Ti4PtZn [Cmmm] by TM (remark: doubtful: it includes the strain energy of another functional's geometry) -> formation energy -0.42 eV per atom
tetragonal Y2MoO6 [I-42m, #121], on the lattice of Lu2MoO6 by HSE06 hybrid DFT -> calculated band gap 5.12 eV
orthorhombic Sb2Se3 [Pnma], +2% uniaxial strain along [001] by MACE-MPA-0+D3(BJ) (machine-learned potential) -> lowest optical phonon at the zone centre (negative if imaginary) 19.04 cm⁻¹
Ga5N3O3 [Pmm2] by DFT (PBEsol) -> mean electron effective mass 0.22 electron masses
monoclinic CaSc2In3 [P2/m, #10] by r2SCAN meta-GGA -> lattice constant a 4.273 Å, lattice constant b 4.711 Å, lattice constant c 7.542 Å, density 5.412 g/cm³, mean distance to the nearest neighbour 3.124 Å, mean distance from Ca to its 12 nearest neighbours 3.283 Å
tetragonal CsK2Br3 [I4/mmm, #139] by HSE06 hybrid DFT (remark: doubtful: it includes the strain energy of another functional's geometry) -> formation energy -1.92 eV per atom
GaCl [C2/m], +1.2% shear strain between [100] and [010] by optPBE-vdW -> calculated smallest direct gap 0.347 eV
cubic Nb2CrRu [Fm-3m, #225] by vdW-DF-C09 -> density of states within about 0.2 eV of the Fermi level 0.513 states/eV per atom